Calculated properties

| Crystal | Symmetry | System | Functional | Remark | Result |
|---|---|---|---|---|---|
| NbCr<sub>2</sub>Se<sub>6</sub> (niobium chromium selenide) | - | neutral Nb on the Cr site in a sheet, periodic cell with 27 atoms | LDA | - | electronic DOS in a window of about ±0.4 eV centered on the Fermi energy 0.473 states/eV per atom; degree of spin polarisation around E<sub>F</sub> 12.24 %; largest single-site spin moment (m<sub>max</sub>) 2.270 μ_B |
| MgTi<sub>2</sub>O<sub>4</sub> spinel | Fd-3m | Ni at the Ti position, with 12.5% nickel | HSE06 | - | electronic DOS in a window of about ±0.4 eV centered on the Fermi energy 0.006 states/eV per atom; M<sub>tot</sub> per cell 4 μ_B; largest single-site spin moment (m<sub>max</sub>) 1.731 μ_B |
| Ti5Hf2C2N5 | C2/m | neutral Ti vacancy (site 2 of 3), 42-atom cell | r2SCAN+SOC | - | electronic DOS in a window of about ±0.4 eV centered on the Fermi energy 0.283 states/eV per atom |
| ScVF<sub>6</sub> (scandium vanadium fluoride) | Fm-3m | neutral vanadium on the Sc site, periodic cell with 32 atoms | LDA+U | - | electronic DOS in a window of about ±0.4 eV centered on the Fermi energy 0.388 states/eV per atom; degree of spin polarisation around E<sub>F</sub> 100 %; M<sub>tot</sub> per cell 10 μ_B; largest single-site spin moment (m<sub>max</sub>) 2.151 μ_B |
| BaMgAu2Ga | I-4m2 | - | r2SCAN | - | electronic DOS in a window of about ±0.4 eV centered on the Fermi energy 0.509 states/eV per atom |
| Y<sub>8</sub>As<sub>3</sub>PS<sub>3</sub> | R-3m | neutral interstitial H, periodic cell with 30 atoms | MVS | - | electronic DOS in a window of about ±0.4 eV centered on the Fermi energy 0.330 states/eV per atom |
| HfRu<sub>3</sub>C (hafnium ruthenium carbide) | R-3m | - | PBEsol | - | electronic DOS in a window of about ±0.4 eV centered on the Fermi energy 0.326 states/eV per atom |
| BaPbTiNbO<sub>6</sub> | I4/mmm | - | HSE06 | - | electronic DOS in a window of about ±0.4 eV centered on the Fermi energy 0.186 states/eV per atom |
| Pd<sub>4</sub>BiSe (palladium bismuth selenide) | C2/m | Mn at the Pd position (next to 1 Bi, 7 Pd and 3 Se), 1 out of 16 | r2SCAN | - | electronic DOS in a window of about ±0.4 eV centered on the Fermi energy 0.480 states/eV per atom; degree of spin polarisation around E<sub>F</sub> -1.67 %; M<sub>tot</sub> per cell 4.089 μ_B; largest single-site spin moment (m<sub>max</sub>) 4.221 μ_B |
| intermetallic Ir<sub>5</sub>In<sub>2</sub>Sn<sub>5</sub> | I4mm | neutral In on the Ir site (9-fold site), periodic cell with 36 atoms | MS-B86bl | - | electronic DOS in a window of about ±0.4 eV centered on the Fermi energy 0.374 states/eV per atom |
| bcc molybdenum | - | substitutional Sr dopant, with 1.85% strontium | PBEsol | - | electronic DOS in a window of about ±0.4 eV centered on the Fermi energy 0.651 states/eV per atom |
| intermetallic Ca<sub>2</sub>Pt<sub>3</sub>PdZn<sub>4</sub> | C222 | - | r2SCAN | - | electronic DOS in a window of about ±0.4 eV centered on the Fermi energy 0.282 states/eV per atom |
| Mg<sub>3</sub>Y<sub>3</sub>PtSi<sub>2</sub> (magnesium yttrium platinum silicide) | P-62m | neutral Pt on the Mg site, periodic cell with 27 atoms | r2SCAN+D3(BJ) | - | electronic DOS in a window of about ±0.4 eV centered on the Fermi energy 0.399 states/eV per atom |
| TiSn<sub>2</sub>TaSe<sub>8</sub> (titanium tin tantalum selenide) | C2/m | neutral native Sn interstitial, periodic cell with 24 atoms | HSE06+D3(BJ) | - | electronic DOS in a window of about ±0.4 eV centered on the Fermi energy 0.230 states/eV per atom |
| Y3Sc2Sb3 | P63/mcm | La substituting for Y, 8.33% La | r2SCAN | - | electronic DOS in a window of about ±0.4 eV centered on the Fermi energy 0.779 states/eV per atom |
| W3Mo13 | Amm2 | neutral Mo vacancy (site 2 of 7), 32-atom cell | LDA | doubtful | electronic DOS in a window of about ±0.4 eV centered on the Fermi energy 0.608 states/eV per atom |
| intermetallic MnIr<sub>3</sub> | I4/mmm | - | r2SCAN+rVV10 | - | electronic DOS in a window of about ±0.4 eV centered on the Fermi energy 0.809 states/eV per atom; largest single-site spin moment (m<sub>max</sub>) 3.579 μ_B |
| Sr<sub>2</sub>Rh<sub>4</sub>NiSb<sub>3</sub> (strontium rhodium nickel antimonide) | P-4m2 | neutral vacancy on the Sr sublattice, periodic cell with 30 atoms | r2SCAN | - | electronic DOS in a window of about ±0.4 eV centered on the Fermi energy 0.707 states/eV per atom; degree of spin polarisation around E<sub>F</sub> -13.52 %; largest single-site spin moment (m<sub>max</sub>) 0.812 μ_B |
| FeSi (iron monosilicide) | Pm-3m | Ta at the Fe position, 1 out of 16 | r2SCAN+rVV10 | - | electronic DOS in a window of about ±0.4 eV centered on the Fermi energy 0.358 states/eV per atom |
| intermetallic VPt<sub>2</sub>Pd | P4/mmm | neutral vanadium on the Pd site, periodic cell with 32 atoms | PBEsol | - | electronic DOS in a window of about ±0.4 eV centered on the Fermi energy 1.055 states/eV per atom; degree of spin polarisation around E<sub>F</sub> 53.71 %; M<sub>tot</sub> per cell 10.13 μ_B; largest single-site spin moment (m<sub>max</sub>) 1.465 μ_B |
| MoSi<sub>7</sub>C<sub>8</sub> | P3m1 | In at the Si position (site 4 of 7), with 14.3% indium | r2SCAN | - | electronic DOS in a window of about ±0.4 eV centered on the Fermi energy 0.161 states/eV per atom |
| Hf8Ni4As3P | Cm | - | r2SCAN | - | electronic DOS in a window of about ±0.4 eV centered on the Fermi energy 0.580 states/eV per atom; energy of mixing ΔE<sub>mix</sub> (reference states: Hf<sub>2</sub>NiP and Hf<sub>2</sub>NiAs, both in space group P21/m) 2.127 meV/atom |
| Nb<sub>3</sub>Mo<sub>3</sub>CN<sub>5</sub> | P3m1 | - | HSE06 | - | electronic DOS in a window of about ±0.4 eV centered on the Fermi energy 0.350 states/eV per atom |
| Sc2Cu5NiGe | Cm | - | LDA | - | electronic DOS in a window of about ±0.4 eV centered on the Fermi energy 0.491 states/eV per atom |